First-principles data

crystal & space group & case & method & result \\
\hline
Ag2HgGeS4 & I-42m & - & DD-r2SCANH with spin-orbit coupling & computed VBM–CBM gap 1.3 eV \\
Cs$_{2}$ZnTe$_{2}$ & P4$_{2}$/mcm & - & PBEsol & net spin moment 0.0 μB/atom \\
BaPtAl & P4/nmm & - & r²SCAN & elastic shear modulus 10 GPa; E-modulus 25 GPa \\
Zr2TiSi2 & P4/mbm & (111) surface & r²SCAN & work function φ 4.1 eV \\
Ba$_{16}$Y$_{7}$AuMo$_{8}$O$_{48}$ & C2/m & - & r2SCAN+U & calculated density 6.33 g/cm3; ΔE vs. competing phases 34 meV per atom \\
P$_{2}$O$_{3}$ (phosphorus trioxide) & P-1 & (010) surface & r2SCAN+rVV10 & surface energy 0.7 J/m^2 \\
GaAl8N9 & P3m1 & N vacancy & the study of a defect in HSE06 (on r2SCAN's structures) & HSE06 donor charge transition level below the conduction band minimum 1.53 eV; defect acceptor charge transition level (CTL) relative to E$_{V}$ from the HSE06 hybrid functional 4.00 eV; ΔE between deepest V$_{anion}$ level and nearest band edge (HSE06) 1.53 eV \\
ordered Ga$_{0.5}$Al$_{1.5}$O$_{3}$ & R-3 & (11-20) surface & r²SCAN & semilocal ionization energy 8.59 eV; χ (semilocal DFT) 2.76 eV \\